DFT results

- triclinic PdFe3CuNi2 intermetallic (P1): GGA-PBEsol magnetic moment 1.36 Bohr magnetons per atom
- tetragonal nickel tin antimonide (Ni12Sn3Sb) (P4/mmm), substitutional Mn impurity at the Ni site (Mn_Ni) (site 2 of 5), 4.17% Mn: r2SCAN meta-GGA N(E) within ~0.4 eV of E_F 0.670 states/eV per atom, degree of spin polarisation around E_F -4.93 %, net magnetic moment of the simulation cell (spin only) 2.964 μ_B, maximum spin magnetic moment on a single atom 3.418 μ_B
- 3R graphite (carbon): HSE06 hybrid DFT calculated energy separation between the highest filled and lowest empty states 0.048 eV
- trigonal titanium vanadium silicide (Ti9VSi6) (P312), neutral missing Ti atom (Va_Ti) (site 2 of 4), 32-atom cell: GGA-PBEsol N(E) within ~0.4 eV of E_F 0.706 states/eV per atom
- monoclinic LaSeO3F (P21/m), (010) surface plane, 11.1 Å film: HSE06 hybrid DFT (remark: doubtful: the cells may differ in a second way, such as a distortion that only some of them made, so their differences needn't come from the stated change) calculated bandgap 5.52 eV
- monoclinic hafnium tin platinum selenide (HfSnPtSe6) (Cm), 2D sheet, 2 layers: GGA-PBEsol ionization potential 5.57 eV
- monoclinic ordered Sr4.5Ca0.5Si3 (C2/m), substitutional Sc impurity at the Sr site (Sc_Sr) (4-fold site), 1 in 18: PET-OMAD-S (machine-learned potential) energy of substitution 0.03 eV
- monoclinic ruthenium osmium telluride (RuOsTe4) (P2/m), (110) surface plane, 6.4 Å film: HISS+SOC calculated bandgap 0.00 eV
- rhombohedral HfTi7C4N4 (R3m): PET-OMat-S (machine-learned potential) shear modulus (VRH average) 165.6 GPa, Hill Young's modulus E_H 407.4 GPa, elastic tensor component C11 469.6 GPa, elastic tensor component C12 141.2 GPa, elastic tensor component C13 146.3 GPa, elastic tensor component C33 458.7 GPa
- rhombohedral zinc tungsten fluoride (ZnWF6) (R-3), neutral missing W atom (v_W), 32-atom cell, from the pure elements: GAM energy of formation 1.29 eV
- hexagonal magnesium oxide (P63mc), (11-20) surface plane, 6.5 Å film: vdW-DF ionization potential 5.50 eV [experiment: MgO (Fm-3m): ionisation energy 6.7 eV (MIES)]
- orthorhombic Ti3Ru3Ni2Al2 intermetallic (Amm2), (010) surface plane, 8.3 Å film: vdW-DF2 N(E) within ~0.2 eV of E_F 0.732 states/eV per atom
- SrIrIn2 intermetallic, film with its surfaces parallel to the (001) planes, about 8 Å thick, with Al for the outermost In: HSE06 hybrid DFT (remark: doubtful: this k-mesh is coarse for a metal) E_vac − E_F 3.66 eV
- orthorhombic yttrium scandium aluminum nitride (YSc4AlN6) (Pmmm), substitutional In impurity at the Sc site (In_Sc) (site 1 of 2), 1 in 8: evGW@r2SCAN calculated largest eigenvalue gap in the neighborhood of the Fermi level 1.553 eV, calculated energy separation between the highest filled and lowest empty states 1.553 eV
- CdHgZn2Se4 (Pm), Ag substituting for Hg, 1 in 4: r2SCAN+D3(BJ)-ATM calculated largest eigenvalue gap in the neighborhood of the Fermi level 0.772 eV, calculated energy separation between the highest filled and lowest empty states 0.000 eV
- monoclinic ZrGa2Al3 intermetallic (C2/c), (001) surface plane, 3.9 Å film: HSE12s E_vac − E_F 4.46 eV
- monoclinic hafnium titanium tin sulfide (HfTiSnS6) (Cm): rVV10 (remark: without LO-TO splitting) top zone-centre optical mode 338 cm^-1
- famatinite-type Cu3AsSe4, substitutional Na impurity at the Cu site (Na_Cu) (site 2 of 2), 1 in 15: GGA-PBEsol N(E) within ~0.4 eV of E_F 0.410 states/eV per atom
- hexagonal magnesium indium phosphide (MgIn2P2) (P63/mmc), substitutional As impurity at the P site (As_P), 1 in 16: optB88-vdW N(E) within ~0.4 eV of E_F 0.098 states/eV per atom
- orthorhombic FrPbBi intermetallic (Imm2), (010) surface plane, 7.2 Å film: r2SCAN meta-GGA calculated bandgap 1.01 eV
- tetragonal La2VAsO8 (I-4m2): HSE06 hybrid DFT crystal density 4.893 g/cm³, nearest-neighbor distance averaged over all atoms 1.827 angstrom, cell length a 7.431 angstrom, unit cell dimension c 6.536 angstrom, average distance from La to its 8 nearest neighbors 2.509 angstrom
- tetragonal cadmium gallium tin arsenide (CdGa2SnAs4) (I-42m), substitutional Bi impurity at the Sn site (Bi_Sn), 1 in 5: r2SCAN meta-GGA cell length a 5.889 angstrom, unit cell dimension c 11.88 angstrom, average distance from the impurity site to the 4 nearest atoms 2.762 angstrom, lattice volume change on a per-atom basis 1.330 %
- HfPtPd2 intermetallic, film with its surfaces parallel to the (100) planes, about 10 Å thick ({110} on the underlying tetragonal axes), with Ag for the outermost Pd: GGA-PBEsol E_vac − E_F 4.50 eV
- hexagonal MnAl5 intermetallic (P-62m), (10-10) surface plane, 16.2 Å film: GGA-PBEsol E_surf 1.45 J/m^2